Task: estimate the MACE-MPA-0 (machine-learned potential) result for PtAu in P63/mmc.
Answer: ΔHf 0.04 eV/atom

Q: What does MS-B86bl give for W2TiMoS8 in #25 (remark: doubtful: it includes the strain energy of another functional's geometry)?
A: The ΔHf is -0.77 eV/atom.

Q: What does LDA give for Al3P2As in #119?
A: The ΔHf is -0.56 eV/atom.

Task: estimate the r²SCAN+rVV10 result for SnTe2 in #139.
Answer: ΔHf -0.12 eV/atom

Task: estimate the PBEsol result for Al2LaPtGa in #107.
Answer: ΔHf -0.90 eV/atom

Task: estimate the MACE-MPA-0 (machine-learned potential) result for BiSb3O8 in #5.
Answer: ΔHf -1.57 eV/atom

Task: estimate the PET-MAD-S 1.6 (machine-learned potential) result for Cu2HgSnS2Te2 in #42.
Answer: ΔHf -0.26 eV/atom

Task: estimate the PBEsol+D3(BJ) result for LaGaOSeS in #11 (remark: doubtful: it includes the strain energy of another functional's geometry).
Answer: ΔHf -1.95 eV/atom